## reaction ZrI2* → ZrI* + I* on Si-terminated ZrSi2(021) (axes c < a < b)
rev-vdW-DF2 results
transition-state Zr–I bond length for the bond being broken: 3.19 Å
magnitude of the TS imaginary frequency with the slab atoms held fixed: 31 cm-1
net Bader charge of the adsorbate at the transition state: 0.39 e
ΔZPE‡ (forward): -0.01 eV